- In8Te [I4/mmm]: DFT-r2SCAN magnetization M 0.00 Bohr magnetons per atom
- InPbBi [Pnma]: r²SCAN+rVV10 magnetization M 0.00 Bohr magnetons per atom
- BaV3O8 [P21/m]: DFT-r2SCAN magnetization M 0.00 Bohr magnetons per atom
- MgBe2As2 [P-3m1]: r²SCAN+rVV10 magnetization M 0.00 Bohr magnetons per atom